At the HSE06 level, Sc on C's site in C (Fd-3m) (net spin 1 μB at charge 0 and 0 μB at charge -1) shows a generalised configuration coordinate offset ΔQ between the 0 and -1 charge states of 2.56 amu^½ Å and a maximum atomic displacement between charge states 0 and -1 of 0.34 Å.

According to ωB97X-D3(BJ), the transition state of the gas-phase oxidative addition IrCp + CH4 → IrH(CH3)Cp (step 2 of 2 on the triplet surface) has an imaginary frequency magnitude of 757 1/cm, an overall charge on the first reactant's atoms by Hirshfeld (stockholder) partitioning of -0.03 e and a net spin population on the first reactant fragment of 1.82.

At the rev-vdW-DF2 level, the reaction HI* → H* + I* on Ru(0001) precovered with 0.6 cymene per nm² (1.59 nm² cell, cymene: p-cymene) (remark: this method missed its lab check on clean surfaces' barriers; the path may rise further; any barrier to entering the layer is left out; only an estimate, as no saddle converged) shows an energy of the activated complex relative to the reactant in the gas phase of -0.59 eV.

At the RPBE on r2SCAN geometries level, substitutional P on the Hf site in amorphous Hf41Si11N48 (mean value over the sites sampled) (remark: not checked against measurements; a learned potential made the glass) shows a ΔE_sub, reference: bulk P, bulk Hf of 2.70 eV.

According to LAK on r2SCAN geometries, a Ga atom (bonded to 4 O and 1 H; to 4 O without the defect; 1.75 Å from the defect) at an O vacancy with one H 3.9 Å away (charge -1; as H on metal; the missing O was bonded to 1 In, 2 Ga and 1 Zn; the metals nearest to the vacant site are Ga at 1.8 Å, In at 2.0 Å, In at 2.2 Å, Zn at 2.5 Å and In at 3.2 Å) in amorphous mixed oxide of indium, gallium and zinc in the atomic proportions 1:2:1 (remark: such values missed their lab check; a learned potential made the glass; the structure isn't a minimum in HSE06; metals trap two of the electrons, and in HSE06 such forms are almost never as stable as charge +1) has a ⁷¹Ga quadrupole coupling C_Q (eQV_zz/h) of 11.8 MHz.

At the r2SCAN+rVV10 level, a Si atom (bonded to O and 3 C) of intact adsorbed SiMe3(OH) on pristine (010) facet of Pnma NiSi (smallest lattice constant b) (θ = 0.89 nm⁻²) (remark: the thin slab distorts; the surface is metastable, as it has a lower form) shows a Si–O bond length of 1.74 Å, a Si–C bond length of 1.85 Å and a vertical distance above the highest heavy atom of the adsorbate-free surface of 3.2 Å.

At the r2SCAN ΔSCF on r2SCAN+rVV10 geometries level, an O atom (in C4H13N2O3Si; bonded to O and Si) of the adsorbed product of the step O-SiH(NMe2)2* + O3 → O-Si(NMe2)2(OOOH)* (earlier: SiH(NMe2)3 binds at O-H and loses NMe2 as HNMe2) on (101)-oriented α-cristobalite SiO2 with a single-silanol surface concentration of 4.9 × 10¹⁴ cm⁻² (θ = 0.61 nm⁻²) (remark: not checked against measurements; the product may have lower forms; less sure, as electrons probably drifted into a level that the hole pulls down) shows an O 1s binding energy minus that of O bonded to O in gaseous O3 of -3.23 eV and a final-state relaxation contribution to the O 1s chemical shift referenced to O bonded to O in the free O3 molecule of -1.79 eV.

According to LAK on r2SCAN geometries, an O atom (bonded to 2 In and 2 Ga; to 1 In and 2 Ga without the defect; 2.43 Å from the defect) at interstitial H (charge -1; as H on metal; nearest metals Ga at 1.6 Å, Ga at 2.3 Å, Ga at 2.4 Å, Ga at 2.8 Å and Ga at 3.0 Å) in amorphous In-Ga oxide (In:Ga = 1:5) (remark: such values missed their lab check; a learned potential made the glass; usually not the lowest form at this charge; the sign means little, as η is near 1) has a NQCC C_Q for ¹⁷O of -1.92 MHz.

At the PBEsol ΔSCF on r2SCAN+rVV10 geometries level, a surface O atom (bonded to 3 Mg, and to W of the adsorbate; 0.4 Å above the adsorbate-free surface's top heavy atom) beside intact adsorbed WF6 on MgO with a hydroxylated (111) face carrying bridging OH at an areal density of 13.1 nm⁻² (θ = 1.09 nm⁻²) (remark: its lab check passed, but had no case like this; at best metastable, as a reacted form is lower; a bond of the surface opens) shows a BE(O 1s) relative to E_vac of the surface prior to adsorption (single-line experimental calibration) of 533.82 eV and an O 1s relative binding energy (substrate line set to zero) of 1.46 eV.

According to r²SCAN, a freestanding 1.58 nm (010) film of Si2Ti (Cmcm) (slab of 11 atomic planes cleaved to leave Si 1.99 Å above the underlying Ti plane on each face, conduction along [100] at 300 K) (remark: not checked against measurements) has a ballistic conductance per unit width at E − E_F = -0.2 eV of 12.8 G₀/nm, a ballistic conductance per unit width at E − E_F = -0.1 eV of 11.6 G₀/nm, a ballistic conductance per unit width at E − E_F = +0.1 eV of 9.79 G₀/nm and a ballistic conductance per unit width at E − E_F = +0.2 eV of 9.64 G₀/nm.

At the HSE06 level, a Mg substitutional on Si complexed with a B substitutional on C in 4H-CSi (4H polytype, charge -2, spin 1/2, on the quasi-cubic site of C and the quasi-cubic site of Si, about C3v symmetry, nucleus: B with 3 Si at 1.89 to 1.90 Å and 1 Mg at 2.21 Å, part of the defect and with the most spin) (remark: in a test radical the isotropic part was over 25% off the all-electron value) shows an a_iso(¹¹B) of 37.2 MHz and a ¹¹B anisotropic hyperfine constant b (A∥ = a + 2b) of 33.5 MHz.

At the LAK ΔSCF on r2SCAN geometries level, the metal atom (of those within 4 Å) whose 1s level changes most at interstitial H (charge +1) in amorphous mixed oxide of indium, gallium and zinc in the atomic proportions 5:1:6 (remark: not checked against measurements; a learned potential made the glass; some sites aren't minima in HSE06; some sites include a lasting rearrangement of the glass) shows a 1σ scatter in ΔE_B(Zn 2p) over 17 sites where the atom is Zn of 0.33 eV.

At the DD-r2SCAN level, a Si substitutional on Zr complexed with an Al substitutional on Zr in monoclinic O2Zr (ground-state configuration in each charge state) (remark: not checked against measurements) shows a V_rel (q = -1, E_F = VBM) of -3.3 Å³, a trace of the relaxation volume tensor for q = -1, E_F at the CBM of -3.6 Å³, a slope of defect formation energy vs. (001) biaxial tensile strain, charge state -1, Fermi level at VBM of 320 meV/% and a rate of change of formation energy with axial tensile strain, stress applied along [100] only, charge -1, electron chemical potential at the valence band maximum of 56 meV/%.

According to r2SCAN with half a core hole, the mean spectrum of 64 random O atoms in amorphous form of Ga2O3 (pristine, broadened by 1 eV, energies aligned to the experimental peak of ZnO) (remark: such values missed their lab check; a learned potential made the glass) has an O K-edge XANES onset energy at σ = 0.25 Mb of 532.87 eV, an absorption-weighted mean photon energy ⟨E⟩ at the O K edge from 528 to 548 eV of 539.43 eV, a photon energy of the 1st of 2 absorption maxima at the oxygen K edge of 535.1 eV and an E_peak (O K-edge XAS, 2nd of 2 peaks) of 538.6 eV.

According to rev-vdW-DF2, MoH2(EtCp)2 adsorbed on Mo(110) precovered with 9.1 H per nm² (surface cell area 1.75 nm²) (remark: this method missed its lab check on clean surfaces; an adsorbate's ring lies on the surface, and has nearly left its metal; it may split as it lands) has a weakening of adsorption relative to the clean surface (positive if weaker) of 0.38 eV.

According to LDA, rock salt AlN with Ti on 8.33% of the cation sites and C on 8.33% of the anion sites (stress-free, one quasi-random Al44Ti4C4N44 cell) (remark: not checked against measurements) has a unit-cell parameter a of 4.046 Å.